Computed values

According to PBE hop and exchange barriers with kinetic Monte Carlo, Cu on Pd(100) (substrate temperature 300 K, deposition rate 0.01 ML/s) has a fraction of atoms exchanged into the seed layer of 0.0 %.
According to PBE hop and exchange barriers with kinetic Monte Carlo, Pd grown at 0.3 ML/s on Pd(100) held at 390 K has a fraction of atoms exchanged into the seed layer of 0.0 %.
At the PBE hop and exchange barriers with kinetic Monte Carlo level, Rh grown at 0.03 ML/s on Rh(100) held at 520 K shows a fraction of atoms exchanged into the seed layer of 0.0 %.
At the PBE hop and exchange barriers with kinetic Monte Carlo level, Pd on Rh(100), at 340 K and 0.001 ML/s shows a fraction of atoms exchanged into the seed layer of 0.0 %.
According to PBE hop and exchange barriers with kinetic Monte Carlo, Au deposited on strained Pd(100) (ε = −2%) at 470 K with a flux of 100 ML/s has a fraction of atoms exchanged into the seed layer of 0.0 %.
According to PBE hop and exchange barriers with kinetic Monte Carlo, Ag grown at 0.5 ML/s on Ag(100) held at 255 K has a fraction of atoms exchanged into the seed layer of 0.0 %.
At the PBE hop and exchange barriers with kinetic Monte Carlo level, Cu grown at 0.001 ML/s on Cu(100) held at 270 K shows a fraction of atoms exchanged into the seed layer of 0.0 %.
At the PBE hop and exchange barriers with kinetic Monte Carlo level, Ag deposited on strained Pd(100) (ε = +2%) at 297 K with a flux of 0.5 ML/s shows a fraction of atoms exchanged into the seed layer of 0.0 %.